Relaxed structures from a DFT study of SiH3Cl adsorbed on Si-terminated MnP-type RhSi(011) (axes b < a < c) precovered with 10.1 F per nm²

They can include metastable forms and reference structures, such as a clean host or a free molecule. Learned potentials proposed many of the starting structures, and made any amorphous part.

A slab (ClF16H3Rh48Si49), relaxed in rev-vdW-DF2 with the first 48 atoms held:
117
Lattice="13.2151 0 0 -5.5688 11.9845 0 0 0 25" pbc="T T F"
Si 12.645 1.027 6
Si 5.431 1.414 6
Si 7.949 4.023 6
Si 0.735 4.41 6
Si 3.253 7.019 6
Si 9.255 7.406 6
Si -1.443 10.016 6
Si 4.559 10.403 6
Rh 10.353 0.718 6.726
Rh 1.421 2.201 6.726
Rh 5.657 3.714 6.726
Rh 9.94 5.197 6.726
Rh 0.961 6.71 6.726
Rh 5.244 8.194 6.726
Rh -3.735 9.707 6.726
Rh 0.548 11.19 6.726
Rh 3.475 0.243 6.992
Rh 7.711 1.756 6.992
Rh -1.221 3.239 6.992
Rh 3.015 4.752 6.992
Rh 7.298 6.235 6.992
Rh -1.681 7.748 6.992
Rh 2.602 9.231 6.992
Rh 6.838 10.744 6.992
Si 3.701 2.543 7.718
Si 9.702 2.93 7.718
Si -0.995 5.539 7.718
Si 5.006 5.926 7.718
Si 7.524 8.535 7.718
Si 0.31 8.922 7.718
Si 2.828 11.531 7.718
Si -4.386 11.918 7.718
Si 0.161 2.173 8.795
Si 6.162 2.559 8.795
Si 8.68 5.169 8.795
Si 1.466 5.556 8.795
Si 3.984 8.165 8.795
Si -3.23 8.552 8.795
Si -0.712 11.161 8.795
Si 5.289 11.548 8.795
Rh 6.848 0.35 9.521
Rh 11.084 1.863 9.521
Rh 2.152 3.346 9.521
Rh 6.388 4.859 9.521
Rh -2.544 6.343 9.521
Rh 1.692 7.856 9.521
Rh 5.975 9.339 9.521
Rh -3.004 10.852 9.521
Rh 4.225 1.389 9.728
Rh -0.484 4.372 9.747
Rh 8.056 7.385 9.715
Rh -0.961 8.896 9.74
Rh 3.361 10.376 9.743
Rh 8.455 2.927 9.769
Rh 3.731 5.901 9.761
Rh 7.591 11.932 9.818
Si 5.749 7.08 10.446
Si 9.139 0.692 10.51
Si 1.971 1.11 10.504
Si 4.429 3.708 10.546
Si 10.456 4.101 10.514
Si -0.253 6.691 10.5
Si 1.065 10.078 10.499
Si 8.236 9.691 10.557
Si 5.507 0.552 11.644
Si 11.695 0.772 11.628
Si 0.848 3.422 11.632
Si 6.92 3.702 11.584
Si 9.453 6.381 11.647
Si -2.394 9.744 11.602
Si 2.285 6.737 11.703
Si 4.721 9.411 11.676
Rh 7.122 6.107 12.144
Rh 3.232 0.01 12.186
Rh 7.641 1.454 12.208
Rh 11.778 3.059 12.152
Rh 2.838 4.433 12.2
Rh 2.385 9.045 12.18
Rh -1.729 7.516 12.263
Rh 6.74 10.416 12.294
Rh 0.709 1.18 12.406
Rh 9.09 4.055 12.405
Rh 4.59 7.193 12.412
Rh 0.336 5.743 12.489
Rh 8.875 8.615 12.504
Rh -0.149 10.196 12.46
Rh 4.231 11.776 12.526
Rh 5.036 2.848 12.59
Si 0.48 8.021 13.325
Si 6.644 8.143 13.315
Si 9.453 1.905 13.748
Si 5.867 4.843 13.747
Si -3.597 10.61 13.732
Si 1.28 11.693 13.71
F 11.003 2.403 14.212
Si 2.553 3.465 14.305
F 9.886 5.224 14.331
Si -2.085 6.322 14.264
F 1.402 2.262 14.381
F 2.401 10.856 14.561
F -4.752 11.425 14.554
F -0.891 5.309 14.726
F 4.753 5.591 14.678
F 5.979 0.337 14.911
F 3.816 2.609 14.887
F 6.849 4.262 14.889
F 0.674 7.961 14.926
F 6.584 8.171 14.935
F -2.67 10.1 14.946
Cl 5.504 11.135 14.915
F 8.872 1.812 15.243
F 2.109 4.411 15.509
F -2.387 7.211 15.55
H 3.899 8.739 15.484
Si 4.524 9.814 16.292
H 3.549 10.678 16.994
H 5.608 9.338 17.18

A slab (ClF16H3Rh48Si49), relaxed in rev-vdW-DF2 with the first 48 atoms held:
117
Lattice="13.2151 0 0 -5.5688 11.9845 0 0 0 25" pbc="T T F"
Si 12.645 1.027 6
Si 5.431 1.414 6
Si 7.949 4.023 6
Si 0.735 4.41 6
Si 3.253 7.019 6
Si 9.255 7.406 6
Si -1.443 10.016 6
Si 4.559 10.403 6
Rh 10.353 0.718 6.726
Rh 1.421 2.201 6.726
Rh 5.657 3.714 6.726
Rh 9.94 5.197 6.726
Rh 0.961 6.71 6.726
Rh 5.244 8.194 6.726
Rh -3.735 9.707 6.726
Rh 0.548 11.19 6.726
Rh 3.475 0.243 6.992
Rh 7.711 1.756 6.992
Rh -1.221 3.239 6.992
Rh 3.015 4.752 6.992
Rh 7.298 6.235 6.992
Rh -1.681 7.748 6.992
Rh 2.602 9.231 6.992
Rh 6.838 10.744 6.992
Si 3.701 2.543 7.718
Si 9.702 2.93 7.718
Si -0.995 5.539 7.718
Si 5.006 5.926 7.718
Si 7.524 8.535 7.718
Si 0.31 8.922 7.718
Si 2.828 11.531 7.718
Si -4.386 11.918 7.718
Si 0.161 2.173 8.795
Si 6.162 2.559 8.795
Si 8.68 5.169 8.795
Si 1.466 5.556 8.795
Si 3.984 8.165 8.795
Si -3.23 8.552 8.795
Si -0.712 11.161 8.795
Si 5.289 11.548 8.795
Rh 6.848 0.35 9.521
Rh 11.084 1.863 9.521
Rh 2.152 3.346 9.521
Rh 6.388 4.859 9.521
Rh -2.544 6.343 9.521
Rh 1.692 7.856 9.521
Rh 5.975 9.339 9.521
Rh -3.004 10.852 9.521
Rh -0.478 4.373 9.744
Rh 8.07 7.392 9.737
Rh -0.965 8.9 9.685
Rh 3.362 10.366 9.716
Rh 4.21 1.357 9.78
Rh 8.449 2.935 9.757
Rh 3.76 5.938 9.791
Rh 7.578 11.958 9.755
Si 8.232 9.743 10.369
Si 1.051 10.063 10.43
Si 9.112 0.705 10.469
Si 1.98 1.094 10.534
Si 4.427 3.711 10.477
Si 10.453 4.096 10.517
Si -0.271 6.714 10.487
Si 5.758 7.112 10.527
Si 11.619 0.738 11.626
Si 0.893 3.443 11.633
Si 6.907 3.703 11.65
Si 5.459 0.405 11.671
Si 9.448 6.356 11.678
Si 2.259 6.718 11.666
Si 4.704 9.384 11.68
Rh 11.804 3.029 12.123
Rh 2.368 9.051 12.121
Rh 6.784 10.492 12.105
Rh -2.468 11.486 12.096
Rh 7.628 1.422 12.182
Rh 7.081 6.112 12.173
Rh 2.95 4.457 12.268
Rh 9.077 8.791 12.313
Rh 0.614 1.097 12.36
Rh 4.997 2.667 12.424
Rh 9.095 4.011 12.418
Rh 0.347 5.695 12.442
Rh -1.756 7.404 12.422
Rh 4.165 11.691 12.434
Rh 4.421 7.105 12.488
Rh -0.116 10.138 12.465
Si 5.224 4.974 13.295
Si 0.542 7.956 13.309
Si -4.452 10.967 13.358
Si -2.164 9.474 13.454
Si 1.466 11.531 13.638
Si 9.486 1.8 13.696
Si 7.545 7.753 13.771
F 11.031 2.299 14.168
Si 2.594 3.25 14.243
F 1.273 2.248 14.338
Si -1.952 6.053 14.315
H 3.998 7.426 14.315
F 9.972 5.021 14.379
F 6.469 8.818 14.391
F 2.656 10.731 14.454
F 3.743 2.138 14.578
F -0.766 4.957 14.587
F 6.196 0.132 14.882
F 5.382 4.795 14.895
F 0.764 7.871 14.903
F -4.529 11.07 14.958
F 8.261 7.248 15.114
F -2.124 9.614 15.05
F 8.897 1.72 15.19
F 2.433 4.1 15.578
F -2.058 6.822 15.699
Si 4.296 7.773 15.827
H 4.239 9.249 15.913
H 5.592 7.154 16.173
Cl 2.836 6.924 16.965

A slab (ClF16H3Rh48Si49), relaxed in rev-vdW-DF2 with the first 48 atoms held:
117
Lattice="13.2151 0 0 -5.5688 11.9845 0 0 0 25" pbc="T T F"
Si 12.645 1.027 6
Si 5.431 1.414 6
Si 7.949 4.023 6
Si 0.735 4.41 6
Si 3.253 7.019 6
Si 9.255 7.406 6
Si -1.443 10.016 6
Si 4.559 10.403 6
Rh 10.353 0.718 6.726
Rh 1.421 2.201 6.726
Rh 5.657 3.714 6.726
Rh 9.94 5.197 6.726
Rh 0.961 6.71 6.726
Rh 5.244 8.194 6.726
Rh -3.735 9.707 6.726
Rh 0.548 11.19 6.726
Rh 3.475 0.243 6.992
Rh 7.711 1.756 6.992
Rh -1.221 3.239 6.992
Rh 3.015 4.752 6.992
Rh 7.298 6.235 6.992
Rh -1.681 7.748 6.992
Rh 2.602 9.231 6.992
Rh 6.838 10.744 6.992
Si 3.701 2.543 7.718
Si 9.702 2.93 7.718
Si -0.995 5.539 7.718
Si 5.006 5.926 7.718
Si 7.524 8.535 7.718
Si 0.31 8.922 7.718
Si 2.828 11.531 7.718
Si -4.386 11.918 7.718
Si 0.161 2.173 8.795
Si 6.162 2.559 8.795
Si 8.68 5.169 8.795
Si 1.466 5.556 8.795
Si 3.984 8.165 8.795
Si -3.23 8.552 8.795
Si -0.712 11.161 8.795
Si 5.289 11.548 8.795
Rh 6.848 0.35 9.521
Rh 11.084 1.863 9.521
Rh 2.152 3.346 9.521
Rh 6.388 4.859 9.521
Rh -2.544 6.343 9.521
Rh 1.692 7.856 9.521
Rh 5.975 9.339 9.521
Rh -3.004 10.852 9.521
Rh 4.238 1.394 9.745
Rh 8.46 2.926 9.726
Rh 8.051 7.396 9.737
Rh -0.966 8.898 9.74
Rh 3.343 10.372 9.741
Rh -0.493 4.384 9.75
Rh 3.72 5.897 9.816
Rh 7.579 11.927 9.78
Si 1.983 1.086 10.45
Si 9.119 0.701 10.466
Si 4.42 3.717 10.546
Si 10.43 4.101 10.547
Si -0.26 6.684 10.535
Si 5.746 7.074 10.46
Si 8.253 9.7 10.541
Si 1.052 10.068 10.473
Si 11.641 0.721 11.628
Si 0.77 3.367 11.594
Si 7.012 3.771 11.562
Si 9.407 6.35 11.634
Si 2.198 6.683 11.597
Si 4.751 9.419 11.618
Si -2.491 9.726 11.629
Si 5.607 0.493 11.691
Rh 7.691 1.53 12.157
Rh 11.753 3.015 12.155
Rh 7.062 6.124 12.194
Rh -1.785 7.515 12.239
Rh 2.411 9.101 12.226
Rh 6.724 10.41 12.212
Rh 3.312 0.119 12.26
Rh 0.658 1.098 12.3
Rh 2.775 4.295 12.392
Rh 4.474 7.226 12.399
Rh 8.805 8.498 12.45
Rh -0.221 10.148 12.377
Rh 5.107 2.761 12.503
Rh 9.123 4.074 12.495
Rh 4.111 11.643 12.465
Rh 0.327 5.688 12.656
Si 1.784 11.28 13.236
Si 0.386 8.014 13.274
Si 6.543 8.196 13.345
Si 2.959 2.103 13.583
Si 9.527 1.805 13.717
Si 5.989 4.708 13.779
H 3.068 4.61 13.952
F 3.311 8.192 13.995
F 11.088 2.251 14.201
H -0.239 5.167 14.205
F 1.439 1.821 14.274
Si -2.504 6.731 14.342
F 10.234 5.144 14.37
F -4.17 10.336 14.357
Si -2.72 11.091 14.358
Si 1.404 4.905 14.613
F 7.072 4.078 14.804
F 4.948 5.37 14.817
F 0.554 8.272 14.841
F -1.676 9.93 14.773
F 1.633 11.354 14.831
F 9.371 7.472 14.88
F 6.391 8.365 14.93
F 3.774 2.304 14.97
F 8.925 1.714 15.197
H 1.168 3.664 15.366
F -1.549 6.772 15.619
F -2.798 11.949 15.699
Cl 2.161 6.167 16.017

A slab (ClF16H3Rh48Si49), relaxed in rev-vdW-DF2 with the first 48 atoms held:
117
Lattice="13.2151 0 0 -5.5688 11.9845 0 0 0 25" pbc="T T F"
Si 12.645 1.027 6
Si 5.431 1.414 6
Si 7.949 4.023 6
Si 0.735 4.41 6
Si 3.253 7.019 6
Si 9.255 7.406 6
Si -1.443 10.016 6
Si 4.559 10.403 6
Rh 10.353 0.718 6.726
Rh 1.421 2.201 6.726
Rh 5.657 3.714 6.726
Rh 9.94 5.197 6.726
Rh 0.961 6.71 6.726
Rh 5.244 8.194 6.726
Rh -3.735 9.707 6.726
Rh 0.548 11.19 6.726
Rh 3.475 0.243 6.992
Rh 7.711 1.756 6.992
Rh -1.221 3.239 6.992
Rh 3.015 4.752 6.992
Rh 7.298 6.235 6.992
Rh -1.681 7.748 6.992
Rh 2.602 9.231 6.992
Rh 6.838 10.744 6.992
Si 3.701 2.543 7.718
Si 9.702 2.93 7.718
Si -0.995 5.539 7.718
Si 5.006 5.926 7.718
Si 7.524 8.535 7.718
Si 0.31 8.922 7.718
Si 2.828 11.531 7.718
Si -4.386 11.918 7.718
Si 0.161 2.173 8.795
Si 6.162 2.559 8.795
Si 8.68 5.169 8.795
Si 1.466 5.556 8.795
Si 3.984 8.165 8.795
Si -3.23 8.552 8.795
Si -0.712 11.161 8.795
Si 5.289 11.548 8.795
Rh 6.848 0.35 9.521
Rh 11.084 1.863 9.521
Rh 2.152 3.346 9.521
Rh 6.388 4.859 9.521
Rh -2.544 6.343 9.521
Rh 1.692 7.856 9.521
Rh 5.975 9.339 9.521
Rh -3.004 10.852 9.521
Rh -0.481 4.381 9.741
Rh 8.052 7.387 9.716
Rh -0.968 8.893 9.746
Rh 3.365 10.379 9.727
Rh 4.228 1.392 9.755
Rh 8.461 2.938 9.755
Rh 3.726 5.898 9.759
Rh 7.587 11.936 9.754
Si 9.145 0.683 10.511
Si 1.948 1.124 10.507
Si 10.459 4.107 10.523
Si 5.74 7.079 10.463
Si 8.252 9.691 10.482
Si 1.062 10.076 10.452
Si 4.427 3.708 10.553
Si -0.248 6.695 10.557
Si 11.644 0.8 11.626
Si 6.926 3.752 11.594
Si 9.429 6.411 11.647
Si 2.271 6.746 11.64
Si -2.399 9.746 11.644
Si 5.556 0.495 11.713
Si 0.851 3.522 11.66
Si 4.722 9.404 11.701
Rh 3.277 0.054 12.133
Rh 7.665 1.508 12.154
Rh -1.396 3.09 12.156
Rh 2.855 4.457 12.231
Rh 7.112 6.161 12.175
Rh -1.834 7.476 12.21
Rh 2.407 9.145 12.202
Rh 6.789 10.512 12.161
Rh 0.632 1.062 12.414
Rh 9.102 4.082 12.421
Rh 4.543 7.176 12.417
Rh -0.118 10.2 12.387
Rh 8.819 8.688 12.493
Rh 5.051 2.857 12.59
Rh 0.345 5.891 12.621
Rh 4.153 11.691 12.578
Si 6.55 8.245 13.287
Si 1.847 11.282 13.292
Si 9.485 1.944 13.703
Si 5.839 4.872 13.746
Si -4.488 10.841 13.663
Si 1.102 7.898 13.767
F 11.053 2.353 14.188
F -2.939 11.305 14.173
F 1.433 2.147 14.315
Si 2.57 3.375 14.287
F 9.992 5.19 14.343
Si -2.163 6.474 14.3
F 4.705 5.591 14.674
F -0.026 8.657 14.677
F 3.836 2.505 14.85
F 6.821 4.298 14.892
F 2.022 7.273 14.938
F 6.408 8.337 14.892
F 1.656 11.382 14.893
F -0.88 5.721 14.966
F 8.107 10.838 15.146
Cl 5.049 11.238 15.105
F 8.842 1.97 15.172
F 2.096 4.248 15.532
F -2.747 7.408 15.456
H 3.497 8.909 15.906
Si 4.122 10.051 16.606
H 3.148 10.932 17.289
H 5.248 9.651 17.483

A slab (ClF16H3Rh48Si49), relaxed in rev-vdW-DF2 with the first 48 atoms held:
117
Lattice="13.2151 0 0 -5.5688 11.9845 0 0 0 25" pbc="T T F"
Si 12.645 1.027 6
Si 5.431 1.414 6
Si 7.949 4.023 6
Si 0.735 4.41 6
Si 3.253 7.019 6
Si 9.255 7.406 6
Si -1.443 10.016 6
Si 4.559 10.403 6
Rh 10.353 0.718 6.726
Rh 1.421 2.201 6.726
Rh 5.657 3.714 6.726
Rh 9.94 5.197 6.726
Rh 0.961 6.71 6.726
Rh 5.244 8.194 6.726
Rh -3.735 9.707 6.726
Rh 0.548 11.19 6.726
Rh 3.475 0.243 6.992
Rh 7.711 1.756 6.992
Rh -1.221 3.239 6.992
Rh 3.015 4.752 6.992
Rh 7.298 6.235 6.992
Rh -1.681 7.748 6.992
Rh 2.602 9.231 6.992
Rh 6.838 10.744 6.992
Si 3.701 2.543 7.718
Si 9.702 2.93 7.718
Si -0.995 5.539 7.718
Si 5.006 5.926 7.718
Si 7.524 8.535 7.718
Si 0.31 8.922 7.718
Si 2.828 11.531 7.718
Si -4.386 11.918 7.718
Si 0.161 2.173 8.795
Si 6.162 2.559 8.795
Si 8.68 5.169 8.795
Si 1.466 5.556 8.795
Si 3.984 8.165 8.795
Si -3.23 8.552 8.795
Si -0.712 11.161 8.795
Si 5.289 11.548 8.795
Rh 6.848 0.35 9.521
Rh 11.084 1.863 9.521
Rh 2.152 3.346 9.521
Rh 6.388 4.859 9.521
Rh -2.544 6.343 9.521
Rh 1.692 7.856 9.521
Rh 5.975 9.339 9.521
Rh -3.004 10.852 9.521
Rh -0.481 4.381 9.742
Rh 8.052 7.387 9.716
Rh -0.968 8.893 9.746
Rh 3.365 10.379 9.726
Rh 4.228 1.392 9.755
Rh 8.461 2.938 9.755
Rh 3.726 5.898 9.758
Rh 7.587 11.936 9.754
Si 9.144 0.683 10.511
Si 1.948 1.124 10.507
Si 10.459 4.107 10.524
Si 5.739 7.079 10.463
Si 8.252 9.691 10.482
Si 1.062 10.076 10.451
Si 4.427 3.708 10.553
Si -0.248 6.695 10.558
Si 11.644 0.799 11.626
Si 6.926 3.753 11.594
Si 9.429 6.412 11.647
Si 2.272 6.746 11.639
Si -2.399 9.745 11.644
Si 5.556 0.496 11.713
Si 0.852 3.523 11.66
Si 4.722 9.403 11.701
Rh 3.277 0.053 12.133
Rh 7.665 1.509 12.155
Rh -1.395 3.089 12.155
Rh 2.856 4.457 12.231
Rh 7.111 6.161 12.176
Rh -1.834 7.476 12.21
Rh 2.408 9.146 12.201
Rh 6.789 10.512 12.161
Rh 0.632 1.062 12.413
Rh 9.102 4.082 12.421
Rh 4.543 7.176 12.418
Rh -0.119 10.2 12.386
Rh 8.818 8.689 12.493
Rh 5.051 2.856 12.59
Rh 0.347 5.893 12.623
Rh 4.152 11.692 12.577
Si 6.549 8.246 13.289
Si 1.846 11.283 13.29
Si 9.488 1.942 13.703
Si 5.837 4.873 13.746
Si -4.489 10.843 13.662
Si 1.111 7.897 13.769
F 11.055 2.353 14.188
F -2.94 11.304 14.173
F 1.434 2.145 14.313
Si 2.571 3.374 14.287
F 9.994 5.191 14.343
Si -2.16 6.474 14.3
F 4.702 5.591 14.673
F -0.017 8.653 14.681
F 3.837 2.505 14.852
F 6.819 4.299 14.891
F 2.038 7.279 14.938
F 6.403 8.336 14.894
F 1.652 11.387 14.892
F -0.877 5.718 14.963
F 8.102 10.842 15.144
Cl 5.044 11.225 15.104
F 8.845 1.968 15.172
F 2.095 4.247 15.53
F -2.742 7.408 15.457
H 3.364 9.008 15.977
Si 4.062 10.13 16.64
H 3.151 11.083 17.314
H 5.173 9.683 17.514

A slab (ClF16H3Rh48Si49), relaxed in rev-vdW-DF2 with the first 48 atoms held:
117
Lattice="13.2151 0 0 -5.5688 11.9845 0 0 0 25" pbc="T T F"
Si 12.645 1.027 6
Si 5.431 1.414 6
Si 7.949 4.023 6
Si 0.735 4.41 6
Si 3.253 7.019 6
Si 9.255 7.406 6
Si -1.443 10.016 6
Si 4.559 10.403 6
Rh 10.353 0.718 6.726
Rh 1.421 2.201 6.726
Rh 5.657 3.714 6.726
Rh 9.94 5.197 6.726
Rh 0.961 6.71 6.726
Rh 5.244 8.194 6.726
Rh -3.735 9.707 6.726
Rh 0.548 11.19 6.726
Rh 3.475 0.243 6.992
Rh 7.711 1.756 6.992
Rh -1.221 3.239 6.992
Rh 3.015 4.752 6.992
Rh 7.298 6.235 6.992
Rh -1.681 7.748 6.992
Rh 2.602 9.231 6.992
Rh 6.838 10.744 6.992
Si 3.701 2.543 7.718
Si 9.702 2.93 7.718
Si -0.995 5.539 7.718
Si 5.006 5.926 7.718
Si 7.524 8.535 7.718
Si 0.31 8.922 7.718
Si 2.828 11.531 7.718
Si -4.386 11.918 7.718
Si 0.161 2.173 8.795
Si 6.162 2.559 8.795
Si 8.68 5.169 8.795
Si 1.466 5.556 8.795
Si 3.984 8.165 8.795
Si -3.23 8.552 8.795
Si -0.712 11.161 8.795
Si 5.289 11.548 8.795
Rh 6.848 0.35 9.521
Rh 11.084 1.863 9.521
Rh 2.152 3.346 9.521
Rh 6.388 4.859 9.521
Rh -2.544 6.343 9.521
Rh 1.692 7.856 9.521
Rh 5.975 9.339 9.521
Rh -3.004 10.852 9.521
Rh 4.217 1.383 9.725
Rh -0.471 4.378 9.732
Rh 8.038 7.368 9.727
Rh -0.968 8.896 9.74
Rh 3.362 10.38 9.746
Rh 8.456 2.938 9.803
Rh 3.734 5.9 9.763
Rh 7.584 11.934 9.771
Si 9.118 0.718 10.489
Si 1.934 1.116 10.511
Si 4.444 3.704 10.544
Si 10.485 4.103 10.468
Si -0.248 6.696 10.502
Si 5.744 7.074 10.496
Si 8.241 9.682 10.472
Si 1.067 10.074 10.469
Si 5.506 0.546 11.641
Si 0.875 3.459 11.647
Si 6.974 3.692 11.625
Si 9.396 6.392 11.611
Si 4.715 9.371 11.623
Si 11.648 0.764 11.66
Si 2.327 6.726 11.719
Si -2.481 9.712 11.662
Rh 3.222 0.013 12.149
Rh -1.399 3.066 12.133
Rh 2.874 4.434 12.213
Rh 7.061 6.002 12.161
Rh 2.368 9.028 12.166
Rh 6.829 10.479 12.232
Rh 7.661 1.386 12.276
Rh 9.191 4.158 12.348
Rh -1.75 7.491 12.251
Rh 0.63 1.104 12.444
Rh 8.821 8.619 12.43
Rh -0.199 10.171 12.395
Rh 4.207 11.636 12.418
Rh 0.35 5.75 12.489
Rh 4.659 7.219 12.511
Rh 5.059 2.823 12.582
Si 0.436 8.031 13.306
Si -4.249 10.893 13.325
Si 6.213 8.668 13.702
Si 1.24 11.563 13.704
Si 5.824 4.797 13.797
Si 9.307 1.379 13.946
F 10.456 2.559 14.143
Si 2.567 3.437 14.304
F 9.818 5.289 14.325
Si -2.131 6.364 14.27
F 1.422 2.224 14.351
F 2.41 10.676 14.44
F 7.382 7.917 14.58
F 4.727 5.562 14.734
F -0.959 5.341 14.754
F 3.819 2.587 14.914
F 6.818 4.211 14.927
F 0.621 8.003 14.906
F 5.318 9.274 14.909
F -3.927 10.809 14.899
F 5.989 0.154 14.96
F 8.933 1.122 15.474
F 2.08 4.373 15.498
F -2.435 7.291 15.528
Cl 12.188 0.504 15.707
H 7.275 9.966 17
Si 6.437 11.15 17.306
H 5 10.807 17.431
H 6.933 11.867 18.508

A slab (ClF16H3Rh48Si49), relaxed in rev-vdW-DF2 with the first 48 atoms held:
117
Lattice="13.2151 0 0 -5.5688 11.9845 0 0 0 25" pbc="T T F"
Si 12.645 1.027 6
Si 5.431 1.414 6
Si 7.949 4.023 6
Si 0.735 4.41 6
Si 3.253 7.019 6
Si 9.255 7.406 6
Si -1.443 10.016 6
Si 4.559 10.403 6
Rh 10.353 0.718 6.726
Rh 1.421 2.201 6.726
Rh 5.657 3.714 6.726
Rh 9.94 5.197 6.726
Rh 0.961 6.71 6.726
Rh 5.244 8.194 6.726
Rh -3.735 9.707 6.726
Rh 0.548 11.19 6.726
Rh 3.475 0.243 6.992
Rh 7.711 1.756 6.992
Rh -1.221 3.239 6.992
Rh 3.015 4.752 6.992
Rh 7.298 6.235 6.992
Rh -1.681 7.748 6.992
Rh 2.602 9.231 6.992
Rh 6.838 10.744 6.992
Si 3.701 2.543 7.718
Si 9.702 2.93 7.718
Si -0.995 5.539 7.718
Si 5.006 5.926 7.718
Si 7.524 8.535 7.718
Si 0.31 8.922 7.718
Si 2.828 11.531 7.718
Si -4.386 11.918 7.718
Si 0.161 2.173 8.795
Si 6.162 2.559 8.795
Si 8.68 5.169 8.795
Si 1.466 5.556 8.795
Si 3.984 8.165 8.795
Si -3.23 8.552 8.795
Si -0.712 11.161 8.795
Si 5.289 11.548 8.795
Rh 6.848 0.35 9.521
Rh 11.084 1.863 9.521
Rh 2.152 3.346 9.521
Rh 6.388 4.859 9.521
Rh -2.544 6.343 9.521
Rh 1.692 7.856 9.521
Rh 5.975 9.339 9.521
Rh -3.004 10.852 9.521
Rh 8.445 2.935 9.72
Rh 3.738 5.925 9.663
Rh 8.058 7.38 9.721
Rh -0.951 8.937 9.744
Rh 3.338 10.34 9.725
Rh 4.233 1.399 9.751
Rh -0.485 4.374 9.755
Rh 7.557 11.899 9.769
Si 9.109 0.716 10.426
Si 5.737 7.078 10.429
Si 1.922 1.078 10.509
Si 4.41 3.722 10.453
Si 10.447 4.101 10.535
Si -0.175 6.712 10.475
Si 8.252 9.702 10.516
Si 1.109 10.016 10.534
Si 5.587 0.369 11.642
Si 4.648 9.353 11.611
Si -2.544 9.77 11.606
Si 11.69 0.716 11.695
Si 0.85 3.4 11.67
Si 6.958 3.745 11.67
Si 9.42 6.344 11.676
Rh 7.011 6.066 12.123
Rh -1.796 7.523 12.073
Rh 3.243 0.143 12.238
Rh 7.647 1.463 12.166
Rh 2.913 4.509 12.165
Rh 6.668 10.432 12.155
Rh 11.735 3.011 12.261
Rh -0.343 10.082 12.34
Rh 4.097 11.592 12.333
Rh 9.125 4.099 12.445
Rh 0.27 5.665 12.427
Rh 4.374 7.145 12.418
Rh 2.288 9.044 12.351
Rh 0.742 1.217 12.483
Rh 4.986 2.582 12.467
Rh 8.835 8.717 12.491
Si 5.083 4.962 13.203
Si 9.8 1.868 13.259
Si 2.737 2.327 13.319
Si 2.281 6.564 13.291
Si 0.195 7.975 13.371
Si 1.977 11.112 13.58
F 7.528 7.398 13.674
Si -3.701 10.744 13.706
H 5.521 2.188 14.276
F 6.011 9.507 14.278
F 0.546 11.197 14.412
Si -1.075 3.495 14.517
Si 5.077 8.154 14.455
F -4.985 11.438 14.453
F 0.187 4.483 14.754
F 5.2 4.853 14.804
F 9.807 1.76 14.868
F 2.613 2.477 14.913
F 2.329 6.404 14.897
F 2.939 11.194 14.881
F 0.016 8.091 14.963
F -2.81 10.267 14.955
F 10.938 4.297 15.211
F 3.805 8.748 15.22
H 7.32 3.489 15.323
F -0.716 2.233 15.424
Si 6.391 2.36 15.58
F 5.801 7.309 15.585
H 7.09 1.08 15.81
Cl 5.1 2.715 17.115
